| formula | symmetry | case | theory | remark | isotropic ¹⁷⁷Hf hyperfine coupling a [MHz] | axial ¹⁷⁷Hf hyperfine coupling b (A∥ = a + 2b) [MHz] |
|---|---|---|---|---|---|---|
| hafnon (hafnium silicate) | - | boron-on-silicon substitution, charge +1, spin 1, about C2v symmetry, nucleus: Hf with 8 O at 2.07 to 2.46 Å, 2.46 Å from the atom with the most spin | DD-PBE0 on HSE06 geometries | a lower, rearranged state exists; the isotropic part lacks core polarization | -8.65 | -0.27 |
| ordered Hf₀.₅Zr₀.₅O₂ | Pc | carbon-on-oxygen substitution, polar orthorhombic phase, Hf and Zr in alternate (001) planes, charge +3, spin 1/2, on the O site with 2 Hf and 2 Zr at a mean 2.19 Å, about C1 symmetry, nucleus: Hf with 6 O at 2.03 to 2.29 Å and 1 C at 2.26 Å, 2.26 Å from the atom with the most spin | DD-PBE0 on HSE06 geometries | the isotropic part lacks core polarization | 40.9 | 10.7 |
| Si (silicon) | - | hafnium at an interstitial site, charge +2, spin 1, about C3v symmetry, nucleus: Hf with 10 Si at 2.52 to 2.85 Å, part of the defect and with the most spin | PBEsol on HSE06 geometries | hardly checked against measurements for such a metal; the ground state is unsure; the orbital term is left out, and may be large; the isotropic part lacks core polarization | -0.49 | -1.42 |
| monoclinic HfO2 | P21/c | In on Hf's site, charge 0, spin 1/2, about C1 symmetry, nucleus: Hf with 7 O at 2.03 to 2.27 Å, 4.68 Å from the atom with the most spin | r2SCAN on HSE06 geometries | a lower, rearranged state exists; the isotropic part lacks core polarization | 8.80 | 0.98 |